DFT (r2SCAN) run on kesterite ZnAg2SiSe4 finished: volume = 24.1 Å³/atom
DFT-PBEsol run on InNaF4 (R-3m, no. 166) finished: static dielectric constant = 8.5
CHGNet 0.3.0 (machine-learned potential) run on LuIn3 (Pm-3m) finished: lowest optical phonon at the zone centre (negative if imaginary) = 33.32 cm⁻¹
DFT-PBE run on GaFe2O4 (Imma, no. 74) finished: volume = 10.7 Å³/atom